Formula  Space group  Theory  Cell volume per atom [Å^3/atom]
tantalum niobium nitride (TaNbN2)  P-6  MACE-MPA-0 (machine-learned potential)  11
CdIn4As4S  R3m  SevenNet-0 (machine-learned potential)  29